First-principles data

An Ag substitutional on Si (Ag_Si) in iridium monosilicide (IrSi) (Pnma, orthorhombic) was studied in r2SCAN, where its Bader charge on Ag equals 0.04 e, its local magnetic moment on Ag equals 0 Bohr magnetons, its relaxation volume ΔV_rel equals 6.2 Å^3, its nearest Ag–Ir separation equals 2.65 angstrom and its nearest Ag–Si separation equals 2.69 angstrom.